Computed values

* InGaZnO₄ quenched into the amorphous state at 270 K ps⁻¹, Ga atom (bonded to 5 O; 2.60 Å from the defect) at interstitial H (charge +1; as a hydroxyl; nearest metals Ga at 2.3 Å, Zn at 2.5 Å, Zn at 2.6 Å, Ga at 2.6 Å and Zn at 2.8 Å): r2SCAN (remark: not checked against measurements; a learned potential made the glass; includes a lasting rearrangement of the glass; without the cell's charged background, about 0.2 eV higher per unit of positive charge; with the core hole its sign may differ) Ga 1s binding energy shift in the initial-state approximation, relative to the Ga mean in the pristine film -0.22 eV, initial-state Ga 1s core-level binding energy shift relative to the same atom in the defect-free structure 0.22 eV